DFT results

* amorphous oxide of In and Ga in the atomic ratio 1:1, O atom (bonded to 2 In and 1 Ga at 1.83 to 2.22 Å), quenched sample no. 5, free of defects: LAK on r2SCAN geometries (remark: such values missed their lab check; a learned potential made the glass) ¹⁷O C_Q 5.08 MHz
* corundum (Al2O3), silver dopant on an aluminum site, charge +1, spin 1/2, about C1 symmetry, nucleus: O with 3 Al at 1.83 to 1.94 Å and 1 Ag at 2.07 Å, 2.07 Å from the atom with the most spin: DFT-HSE06 isotropic part of the ¹⁷O hyperfine tensor -61.2 MHz, ¹⁷O dipolar hyperfine coupling T (A∥ = a_iso + 2T) -39.3 MHz, eQV_zz/h at the ¹⁷O nucleus -4.17 MHz, quadrupolar asymmetry parameter η_Q 0.72, spin-up minus spin-down electron count in the atom's Voronoi cell 0.224 electrons, s-projected spin magnetization within the atom's PAW sphere 0.009 electrons